Computed values

[PBEsol] Ru in P63/mmc, randomly placed Cu atoms on Ru sites, 3.1 per 100 lattice sites: typical distance from Cu to the nearest Cu = 3.70 Å, typical distance from Cu to the nearest Ru = 2.62 Å, typical distance from Ru to the nearest Ru = 2.61 Å